Simulation summary

crystal	space group	case	functional	remark	ionization energy [eV]	observed
CdZnSeTe	P3m1	(11-20) surface, 8.7 Å film	PBE+D3(BJ)	-	5.28	-
BaAlSiH	P3m1	(11-20) surface, 10.8 Å film	HSE03	-	3.89	-
monoclinic LiBO2	-	(0 1 0) surface, 10.9 Å film	r2SCAN meta-GGA	-	6.75	-
CdZn3S4	P3m1	(11-20) surface, 9.8 Å film	DFT (PBE)	-	6.12	-
SnSb2Te4	R-3m	sheet, 2 layers	rev-vdW-DF2	-	4.87	-
zinc blende BeS	F-43m	(1 1 0) surface, 15.5 Å film	WC	-	6.44	-
KO3Br	R3m	(11-20) surface, 12.1 Å film	HSE06 hybrid DFT	-	7.48	-
Ga4AlP5	R3m	(11-20) surface, 7.7 Å film	DFT-LDA	-	5.45	-
3R-GaSe	-	free-standing 2D crystal, 3 layers	PBEsol+D3(BJ)	doubtful	5.17	GaSe (phase not stated): ionisation energy 5.4 eV
ZrSSe	P3m1	sheet, 5 layers	PBE+D3(BJ)	doubtful	5.68	-
BaCdPF	P4/nmm	(1 0 0) surface, 13.1 Å film	DFT (PBE)	-	3.66	-
SnGe2SeTe2	Cm	(0 1 0) surface, 4.2 Å film	HSE06@PBE	-	4.68	-